Calculated properties

crystal	space group	theory	result
potassium indium tin selenide (K<sub>2</sub>In<sub>2</sub>SnSe<sub>6</sub>)	C2/m	r²SCAN+rVV10	mean atoms-in-molecules (AIM) basin volume for K 22.4 Å^3; mean atoms-in-molecules (AIM) basin volume for In 16.7 Å^3; mean atoms-in-molecules (AIM) basin volume for Sn 16.7 Å^3; mean atoms-in-molecules (AIM) basin volume for Se 35.6 Å^3
Ca2MgPoO6	P21/c	r2SCAN meta-GGA	mean atoms-in-molecules (AIM) basin volume for Ca 11.7 Å^3; mean atoms-in-molecules (AIM) basin volume for Mg 4.7 Å^3; mean atoms-in-molecules (AIM) basin volume for Po 11.3 Å^3; mean atoms-in-molecules (AIM) basin volume for O 14.2 Å^3
Tb-Au-Ga compound Tb<sub>3</sub>Au<sub>3</sub>Ga<sub>8</sub>	Immm	r2SCAN meta-GGA	mean atoms-in-molecules (AIM) basin volume for Tb 17.6 Å^3; mean atoms-in-molecules (AIM) basin volume for Au 22.2 Å^3; mean atoms-in-molecules (AIM) basin volume for Ga 17.8 Å^3
C<sub>13</sub>H<sub>15</sub>N<sub>3</sub>O<sub>2</sub>	P-1	r²SCAN+rVV10	mean atoms-in-molecules (AIM) basin volume for C 9.3 Å^3; mean atoms-in-molecules (AIM) basin volume for H 5.9 Å^3; mean atoms-in-molecules (AIM) basin volume for O 15.1 Å^3; mean atoms-in-molecules (AIM) basin volume for N 13.8 Å^3
Rh-Pt-Sn compound RhPtSn<sub>4</sub>	P4/mmm	r2SCAN meta-GGA	mean atoms-in-molecules (AIM) basin volume for Rh 21.1 Å^3; mean atoms-in-molecules (AIM) basin volume for Pt 24.5 Å^3; mean atoms-in-molecules (AIM) basin volume for Sn 21.4 Å^3
CaPdUO6	P-31c	r2SCAN meta-GGA	mean atoms-in-molecules (AIM) basin volume for Ca 12.3 Å^3; mean atoms-in-molecules (AIM) basin volume for Pd 11.0 Å^3; mean atoms-in-molecules (AIM) basin volume for U 14.4 Å^3; mean atoms-in-molecules (AIM) basin volume for O 14.5 Å^3
potassium beryllium fluoride (K<sub>4</sub>BeF<sub>6</sub>)	Cc	r2SCAN meta-GGA	mean atoms-in-molecules (AIM) basin volume for K 19.2 Å^3; mean atoms-in-molecules (AIM) basin volume for Be 1.3 Å^3; mean atoms-in-molecules (AIM) basin volume for F 16.9 Å^3
Ta-Ru-Pd compound Ta<sub>5</sub>Ru<sub>6</sub>Pd	Immm	r2SCAN meta-GGA	mean atoms-in-molecules (AIM) basin volume for Ta 13.0 Å^3; mean atoms-in-molecules (AIM) basin volume for Ru 17.5 Å^3; mean atoms-in-molecules (AIM) basin volume for Pd 16.3 Å^3
Hf-Pt-Ga compound HfPt<sub>9</sub>Ga<sub>2</sub>	P4/mmm	r2SCAN meta-GGA	mean atoms-in-molecules (AIM) basin volume for Hf 11.1 Å^3; mean atoms-in-molecules (AIM) basin volume for Pt 16.9 Å^3; mean atoms-in-molecules (AIM) basin volume for Ga 10.5 Å^3
thallium silver indium chloride (TlAg<sub>2</sub>InCl<sub>6</sub>)	R3	r²SCAN+rVV10	mean atoms-in-molecules (AIM) basin volume for Tl 30.9 Å^3; mean atoms-in-molecules (AIM) basin volume for Ag 19.6 Å^3; mean atoms-in-molecules (AIM) basin volume for In 13.7 Å^3; mean atoms-in-molecules (AIM) basin volume for Cl 28.8 Å^3
perovskite EuMnO<sub>3</sub>	-	r²SCAN+U	mean atoms-in-molecules (AIM) basin volume for Eu 15.0 Å^3; mean atoms-in-molecules (AIM) basin volume for Mn 7.1 Å^3; mean atoms-in-molecules (AIM) basin volume for O 11.6 Å^3
barium copper niobium oxide (Ba<sub>3</sub>CuNb<sub>2</sub>O<sub>9</sub>)	C2/m	r²SCAN+U	mean atoms-in-molecules (AIM) basin volume for Ba 21.5 Å^3; mean atoms-in-molecules (AIM) basin volume for Cu 9.2 Å^3; mean atoms-in-molecules (AIM) basin volume for Nb 8.9 Å^3; mean atoms-in-molecules (AIM) basin volume for O 12.8 Å^3
LaAgOS	P4/nmm	r2SCAN meta-GGA	mean atoms-in-molecules (AIM) basin volume for Ag 18.3 Å^3; mean atoms-in-molecules (AIM) basin volume for La 19.5 Å^3; mean atoms-in-molecules (AIM) basin volume for O 13.1 Å^3; mean atoms-in-molecules (AIM) basin volume for S 24.5 Å^3
Sc-Hf-Ru compound Sc<sub>3</sub>HfRu<sub>4</sub>	R-3m	r2SCAN meta-GGA	mean atoms-in-molecules (AIM) basin volume for Sc 9.9 Å^3; mean atoms-in-molecules (AIM) basin volume for Hf 13.2 Å^3; mean atoms-in-molecules (AIM) basin volume for Ru 22.0 Å^3
lanthanum manganese rhodium oxide (La<sub>2</sub>MnRhO<sub>6</sub>)	C2/m	r²SCAN+U	mean atoms-in-molecules (AIM) basin volume for La 17.6 Å^3; mean atoms-in-molecules (AIM) basin volume for Mn 7.5 Å^3; mean atoms-in-molecules (AIM) basin volume for Rh 11.5 Å^3; mean atoms-in-molecules (AIM) basin volume for O 11.5 Å^3
Sr2GeO4	I4/mmm	r2SCAN meta-GGA	mean atoms-in-molecules (AIM) basin volume for Sr 16.0 Å^3; mean atoms-in-molecules (AIM) basin volume for Ge 6.1 Å^3; mean atoms-in-molecules (AIM) basin volume for O 13.2 Å^3
rubidium sodium cobalt chloride (RbNaCo<sub>2</sub>Cl<sub>6</sub>)	C2/c	r²SCAN+U+rVV10	mean atoms-in-molecules (AIM) basin volume for Rb 27.4 Å^3; mean atoms-in-molecules (AIM) basin volume for Na 10.8 Å^3; mean atoms-in-molecules (AIM) basin volume for Co 12.6 Å^3; mean atoms-in-molecules (AIM) basin volume for Cl 31.0 Å^3
LaCuW2O8	P-1	r2SCAN meta-GGA	mean atoms-in-molecules (AIM) basin volume for La 19.1 Å^3; mean atoms-in-molecules (AIM) basin volume for Cu 15.4 Å^3; mean atoms-in-molecules (AIM) basin volume for W 9.2 Å^3; mean atoms-in-molecules (AIM) basin volume for O 14.3 Å^3
Hf<sub>3</sub>C<sub>2</sub>O	C2/m	r2SCAN meta-GGA	mean atoms-in-molecules (AIM) basin volume for Hf 11.5 Å^3; mean atoms-in-molecules (AIM) basin volume for C 13.7 Å^3; mean atoms-in-molecules (AIM) basin volume for O 12.0 Å^3
ZrTa2Mn9	R-3m	r2SCAN meta-GGA	mean atoms-in-molecules (AIM) basin volume for Zr 15.1 Å^3; mean atoms-in-molecules (AIM) basin volume for Ta 17.1 Å^3; mean atoms-in-molecules (AIM) basin volume for Mn 14.0 Å^3
Ca-Y-In compound CaY<sub>3</sub>In<sub>2</sub>	Pmma	r2SCAN meta-GGA	mean atoms-in-molecules (AIM) basin volume for Ca 16.3 Å^3; mean atoms-in-molecules (AIM) basin volume for Y 20.8 Å^3; mean atoms-in-molecules (AIM) basin volume for In 46.8 Å^3
GaICl	C2/m	r²SCAN+rVV10	mean atoms-in-molecules (AIM) basin volume for Ga 17.2 Å^3; mean atoms-in-molecules (AIM) basin volume for I 47.9 Å^3; mean atoms-in-molecules (AIM) basin volume for Cl 34.8 Å^3
Zr-Be-Zn compound Zr<sub>2</sub>Be<sub>2</sub>Zn	Cmmm	r2SCAN meta-GGA	mean atoms-in-molecules (AIM) basin volume for Zr 16.2 Å^3; mean atoms-in-molecules (AIM) basin volume for Be 8.7 Å^3; mean atoms-in-molecules (AIM) basin volume for Zn 21.1 Å^3
calcium silver indium silicide (Ca<sub>3</sub>AgIn<sub>3</sub>Si<sub>2</sub>)	P-62m	r2SCAN meta-GGA	mean atoms-in-molecules (AIM) basin volume for Ca 14.4 Å^3; mean atoms-in-molecules (AIM) basin volume for Ag 25.6 Å^3; mean atoms-in-molecules (AIM) basin volume for In 26.0 Å^3; mean atoms-in-molecules (AIM) basin volume for Si 31.2 Å^3